Simulation summary

scalar-relativistic ωB97M-V gives an isolated pair of neutral Tc and Pt atoms (lowest electronic state found, head-on collision, by centre-of-mass energy) (remark: not checked against measurements) a distance of closest approach (at 300 eV) of 0.961 Å, a distance of closest approach (at 1000 eV) of 0.731 Å and a distance of closest approach (at 3000 eV) of 0.536 Å. harmonic transition-state theory on RPBE//rev-vdW-DF2 predicts that the reaction (Cp)* → CHCHCHCHCH* on Co/Si-terminated CoSi(100) (remark: the barrier may be too low, as DFT didn't follow the whole path) has a log10 of the forward rate constant in s⁻¹ (200 °C) of 1.4, a log10 of the forward rate constant in s⁻¹ (300 °C) of 3.4, a log10 of the forward rate constant in s⁻¹ (400 °C) of 4.8 and a log10 of the backward rate constant in s⁻¹ (300 °C) of 6.7. r²SCAN+rVV10 gives the reaction Al(iBu)3 → C12H26Al* + H* (by C-H scission; Al(iBu)3 = triisobutylaluminium) on bare W(110) (1.48 nm² cell) (remark: not checked against measurements) a reaction energy (from the separated reactants to the adsorbed products, with the surface annealed) of -4.13 eV. r²SCAN+rVV10 predicts that monoclinic P21/c HfO$_{2}$ (pinned to the (001) surface mesh of the polar phase at +3% biaxial strain, own lowest-energy film orientation) has a mean Born effective charge of Hf of 5.13 e and a mean Born effective charge of O of -2.56 e. transition-state theory on r²SCAN+rVV10 gives the reaction H* + H* → H2(g) (recombinative desorption) at facing atoms of two dimer rows (Si-H and Si-H) on Si(001)-(2×1):H (2.36 nm² surface cell) (remark: this method missed its lab check on barriers) a log10 of the rate constant of crossing the barrier in s⁻¹ (400 °C) of -5.3, a log10 of the rate constant of crossing the barrier in s⁻¹ (600 °C) of -1.0, a log10 of the rate constant of crossing the barrier in s⁻¹ (800 °C) of 1.8 and a log10 of the rate constant of crossing the barrier in s⁻¹ (1000 °C) of 3.6. HSE06 on r²SCAN geometries gives slip by 1/2[1-10] on (110) in ZnSe (space group F-43m) (remark: not checked against measurements; the true top may lie between two points) a unstable stacking fault energy (also relaxed sideways) of 716 mJ/m². HSE06 on r²SCAN geometries predicts that an O atom (neighbours Ga at 1.85 Å (which has 4 O), Ga at 1.86 Å (3 O), In at 2.22 Å (5 O); 3.1 Å from the defect) at an O vacancy (charge +1; the missing O was bonded to 2 In and 1 Ga; nearest metals Ga at 1.8 Å, In at 2.4 Å, In at 3.0 Å, Zn at 3.1 Å and In at 3.4 Å) in low-density amorphous InGaZnO$_{4}$ (5.53 g/cm³) (remark: a learned potential made the glass; it may ionize in a larger cell; this form is never the stable one in HSE06) has a net s spin on the atom (in its PAW sphere) of 0.009 electrons and a net p spin on the atom (in its PAW sphere) of 0.029 electrons. RPBE//rev-vdW-DF2 predicts that *CH$_{3}$N(C)CHCH → *CH$_{3}$N(C)CHC + *H on the Al/Co-terminated CoAl(110) facet (remark: not checked against measurements; the program warned about an electronic state) has a reaction energy (each species adsorbed separately) of -0.36 eV.